Simulation summary

r²SCAN+rVV10 run on platinum gallium telluride (Pt2Ga2Te5) (C2/m, no. 12) finished: density = 7.95 g/cm³, energy above competing phases = 98 meV/atom, cohesive energy = 3.78 eV/atom, states at Fermi level = 0.13 per eV per atom
DFT-r2SCAN run on Ti3W5Ru2 intermetallic (P4/mmm, no. 123) finished: density = 13.69 g/cm³, energy above competing phases = 20 meV/atom, cohesive energy = 7.01 eV/atom, states at Fermi level = 0.30 per eV per atom
r²SCAN+U run on Rb3LiMn2ScF11 (C2/m, no. 12) finished: formation energy = -3.32 eV/atom
DFT-r2SCAN run on ThZr3Pt4 intermetallic (Cm, no. 8) finished: shear modulus = 49 GPa, Young's modulus = 133 GPa
r²SCAN+rVV10 run on tantalum bismuth phosphide (Ta7BiP) (Amm2, no. 38) finished: density = 15.10 g/cm³, energy above competing phases = 320 meV/atom, cohesive energy = 7.15 eV/atom, states at Fermi level = 0.62 per eV per atom
r²SCAN+rVV10 run on neptunium palladium antimonide (NpPd2Sb) (Pnma, no. 62) (remark: the magnetic order is undecided) finished: magnetic moment = 0.00 μB/atom
DFT-r2SCAN run on Ni2Pt3 intermetallic (Cmmm, no. 65) finished: magnetic moment = 0.57 μB/atom
DFT-HSE06 run on beryllium titanium oxide (BeTi2O5) (Cmcm, no. 63) finished: magnetic moment = 0.00 μB/atom
r²SCAN+U run on FeCrO3 (C2/m) finished: largest atomic moment = 3.70 μB, magnetisation = 0.00 T, lead of parallel spins over the best other order = -152 meV per magnetic atom
r²SCAN+rVV10 run on yttrium bismuth cobalt selenide (YBiCo2Se5) (P2_1/m, no. 11) finished: largest atomic moment = 1.94 μB, magnetisation = 0.00 T, size of the spin polarisation at Fermi level = 0.00 %, lead of parallel spins over the best other order = -119 meV per magnetic atom
DFT-r2SCAN run on ZrMoBN (Cmcm, no. 63) finished: formation energy = -1.27 eV/atom
DFT-r2SCAN run on Ti20CrAl11 intermetallic (P4/mmm, no. 123) finished: volume = 16.4 Å³/atom
DFT-r2SCAN run on calcium titanium oxide (CaTi3O6) (Ia-3, no. 206) finished: shear modulus = 63 GPa, Young's modulus = 167 GPa
r²SCAN+U run on ScGaTiO5 (P212121), no spin finished: volume = 11.2 Å³/atom
r²SCAN+rVV10 run on copper aluminum phosphide (Cu4AlP2) (Amm2, no. 38) finished: formation energy = -0.24 eV/atom
r²SCAN+rVV10 run on Li8AgBi3 intermetallic (P6_3/mcm, no. 193) finished: volume = 21.0 Å³/atom
r²SCAN+rVV10 run on K3MnCrO8 (R3m) finished: formation energy = -1.93 eV/atom
DFT-r2SCAN run on VCr3Al2 intermetallic (P4mm, no. 99) finished: formation energy = -0.17 eV/atom
r²SCAN+D4 run on LiCdBi intermetallic (Pnma, no. 62) finished: bulk modulus = 32 GPa
DFT-r2SCAN run on cobalt nickel arsenide (CoNiAs) (Amm2, no. 38) finished: formation energy = -0.10 eV/atom
DFT-r2SCAN run on TaNbRu2 (I4/mmm) finished: formation energy = -0.29 eV/atom
DFT-r2SCAN run on tetragonal germanium dioxide finished: density = 6.22 g/cm³, cohesive energy = 5.00 eV/atom [expt.: density = 6.239 g/cm³ (α, tetragonal, 293 K), cohesive energy = 4.9919 eV per atom (tetragonal, 0 K)]
DFT-r2SCAN run on titanium iron nitride (Ti3FeN) (Pm-3m, no. 221) finished: volume = 13.5 Å³/atom
r²SCAN+rVV10 run on SiTeO5 (P-3c1, no. 165) finished: density = 4.35 g/cm³, energy above competing phases = 22 meV/atom, cohesive energy = 4.95 eV/atom